SiC (space group P63mc), Ge on Si's site at the single Shockley stacking fault (3,1) on (0001), 4H polytype, Zhdanov numbers counted towards the Si face, charge 0 by r²SCAN (VASP) (remark: not checked against measurements) → segregation energy at the site closest to the fault plane (relative to the bulk hexagonal site, negative if bound) 0.020 eV, segregation energy E$_{seg}$ for the most favorable site near the fault (referenced to the hexagonal site in the bulk, negative values indicate attraction) 0.001 eV
Ru (space group P63/mmc), As on Ru's site at the coherent twin boundary on (10-12) by RPBE on r²SCAN geometries (remark: not checked against measurements; the reference site may not be converged) → segregation energy E$_{seg}$ at the fault-plane site with the smaller atomic volume, negative if segregation is favourable -0.972 eV
Cl_Si defect 0.4 Å beneath the Sc-terminated (010) surface of ScSi, axes c < a < b, Cl relaxes off the site by rev-vdW-DF2 (remark: this method missed its lab check on pure metals; reference state: run without spin, though it may be magnetic) → segregation energy relative to the equivalent site 5.4 Å below the surface (negative if this site is favored) -2.01 eV
RhAl (space group No. 221), Si_Rh at the (110) APB, R = 1/2[1-11], after in-plane sliding away from the ideal structure by PBEsol on r²SCAN geometries (remark: not checked against measurements) → segregation energy at the site closest to the fault plane (negative = bound) -1.396 eV